DFT results

Task: estimate the r2SCAN+rVV10 result for the etch step (*Si)2(*SiH)Si• + CF3I(g) → (*Si)2(*SiH)SiI + CF3(g) (the dangling bond taking I from CF3I) on hydrogen-passivated Si(100)-2×1 surface with one hydrogen atom on each dimer atom (A$_{cell}$ = 1.18 nm²) (remark: for a side route, as the step probably has no barrier).
Answer: transition-state shift in the cell's outward dipole moment, referenced to the surface before the step -0.04 e Å, Hirshfeld charge at the saddle point on the Si atom taking part in the reaction 0.01 e, Hirshfeld charge at the saddle point on the C atom taking part in the reaction 0.23 e and Hirshfeld charge at the saddle point on the I atom taking part in the reaction 0.09 e

Task: estimate the r2SCAN+rVV10 result for a cluster of 6 Pt atoms on a single layer of 1T-PtSe$_{2}$ (lowest-energy geometry found, no chemical reaction with the support) (remark: this method missed its lab check; rests on an intact structure that is metastable against reacting with the surface).
Answer: per-atom dissociation energy of the supported cluster into isolated adatoms 1.18 eV, energy required to detach a single atom from the cluster onto the bare surface as an isolated adatom 1.71 eV, E$_{form}$ per atom (vs. bulk metal) 1.80 eV, per-atom atomization energy of the supported cluster, to free atoms and the bare surface 4.31 eV, energy required to break up into separate 4- and 2-atom clusters on the surface 2.50 eV and energy required to break up into separate 3- and 3-atom clusters on the surface 3.10 eV

Q: What does RPBE give for SiC (F-43m) (tensile loading in the [221] direction, uniaxial stress state)?
A: The true stress at 1% tensile strain is 4.67 GPa, the true stress at 2.5% tensile strain is 11.3 GPa, the true stress at 5% tensile strain is 21.1 GPa, the true stress at 7.5% tensile strain is 29.4 GPa, the true stress at 10% tensile strain is 36.0 GPa and the true stress at 12.5% tensile strain is 41.0 GPa.

Q: What does RPBE give for a 2-atom Sb cluster on bare ZrN(100) (lowest form found, unreacted with the surface) (remark: the same calculation in r2SCAN+rVV10 missed its lab check)?
A: The per-atom dissociation energy of the supported cluster into isolated adatoms is -0.09 eV, the energy required to detach a single atom from the cluster onto the bare surface as an isolated adatom is -0.18 eV and the per-atom atomization energy of the supported cluster, to free atoms and the bare surface is 2.48 eV.

Q: What does r2SCAN meta-GGA give for Ni on Nb's site in ferroelectric LiNbO3 (R3c) (remark: this charge state isn't settled)?
A: The minimum Ni–O interatomic distance in charge state -3 is 2.02 angstrom and the nickel displacement from the lattice site in the -3 charge state is 0.12 angstrom.

Q: What does r2SCAN ΔSCF give for the nearest metal to an H on metal at an O vacancy holding two H (charge +2) in amorphous indium gallium zinc oxide with an atomic ratio of In:Ga:Zn = 3:1:2 (remark: not checked against measurements; a learned potential made the glass; some sites include a lasting rearrangement of the glass)?
A: The 1σ of the In 3d CLS (N = 4 sites with In as that atom) is 0.27 eV.

Task: estimate the r2SCAN meta-GGA result for H interstitial near the polar-face interfaces of SiO$_{2}$ on 4H-SiC, model 3 (1.4 Å into the amorphous SiO$_{2}$ from interface 1, the Si face, (0001), of 4H-SiC against SiO$_{2}$, bonded to 1 C at charge +1, bonded to 1 C at charge -1) (remark: one site in one model; its rebonding leaves an atom further out short of a bond; the same calculation in HSE06 missed its lab check).
Answer: effective Hubbard correlation energy U of the defect at charge 0 1.02 eV

Task: estimate the r2SCAN meta-GGA result for an O atom (bonded to 2 In and 2 Ga; 2.75 Å from the defect) at interstitial H (charge +1; as a hydroxyl; nearest metals Ga at 2.4 Å, Ga at 2.5 Å, In at 2.5 Å, Ga at 2.6 Å and In at 2.8 Å) in amorphous oxide of In and Ga in the atomic ratio 1:2 (remark: such values missed their lab check; a learned potential made the glass).
Answer: ¹⁷O C_Q 2.84 MHz and quadrupole asymmetry parameter η 0.53

Task: estimate the HSE06 on r2SCAN geometries result for a Ga atom (with a share of the trapped electrons; neighbours O at 1.90, 1.92 and 1.98 Å; nearest metal Ga at 2.54 Å; 2.54 Å from the defect) at interstitial H (charge -1; as a hydroxyl; nearest metals Ga at 2.4 Å, Ga at 2.5 Å, Ga at 2.5 Å, Ga at 2.7 Å and Ga at 2.8 Å) in amorphous In-Ga oxide (In:Ga = 1:5) (remark: such values missed their lab check; a learned potential made the glass; metals trap two of the electrons, and in HSE06 such forms are almost never as stable as charge +1).
Answer: gallium-71 quadrupolar coupling C_Q 40.3 MHz and quadrupole asymmetry parameter η 0.40

Task: estimate the r2SCAN meta-GGA result for an O atom (bonded to 2 In and 1 Ga; 3.04 Å from the defect) at an O vacancy (charge 0; the missing O was bonded to 2 In and 2 Ga; nearest metals In at 1.9 Å, Ga at 1.9 Å, Ga at 2.4 Å, In at 2.4 Å and In at 3.6 Å) in amorphous indium gallium zinc oxide with an atomic ratio of In:Ga:Zn = 2:3:1 (remark: such values missed their lab check; a learned potential made the glass).
Answer: ¹⁷O C_Q 5.90 MHz and quadrupole asymmetry parameter η 0.22

Q: What does ωB97X-D3(BJ) give for the gas-phase ligand-exchange reaction IrHF$_{5}$ + SiH$_{4}$ → IrH$_{2}$F$_{4}$ + SiH$_{3}$F (remark: a species has a lower, rearranged form)?
A: The Ir-H distance (new bond, first product) is 1.54 angstrom, the BO_Mayer(Ir–H) of the new bond in product 1 is 0.81 and the charge on Ir in the first product from Hirshfeld population analysis is 0.66 e.

Task: estimate the BEEF-vdW on rev-vdW-DF2 geometries result for an ordered monolayer of the alkyne C6H10 (Ge-H* + R-C≡CH → Ge-CH=CHR*, R = butyl) on H/Ge(111) (1 ML, on-top sites) (remark: not checked against measurements; a small difference, which magnifies errors).
Answer: reaction energy per additional molecule as coverage goes from 3.61 to 4.81 nm⁻² (negative if favourable) -2.1 eV